Computed values

Q: What does HSE06 ΔSCF on r2SCAN geometries give for Y incorporated on the La sublattice in A-type La2O3 (charge 0, atom: O with 1 Y at 2.32 Å and 3 La at 2.35 Å, 2.3 Å from the defect) (remark: such values missed their lab check)?
A: The O 1s core-level shift relative to the same site in the perfect crystal is -0.01 eV and the O 1s core-level binding energy shift relative to the average over O sites in the perfect crystal is 0.13 eV.

Task: estimate the LAK ΔSCF on r2SCAN geometries result for an O atom (of a hydroxyl; neighbours Zn at 1.93 Å (which has 4 O), Zn at 1.94 Å (4 O); H at 0.983 Å; 0.98 Å from the defect) at interstitial H (charge +1; as a hydroxyl; nearest metals Zn at 2.4 Å, Ga at 2.5 Å, Zn at 2.5 Å, In at 2.9 Å and In at 3.1 Å) in amorphous oxide with a metal composition of In:Ga:Zn = 3:2:1 (remark: a learned potential made the glass; without the cell's charged background, about 0.2 eV higher per unit of positive charge).
Answer: XPS chemical shift ΔEb of the O 1s level relative to its mean in the defect-free film 0.88 eV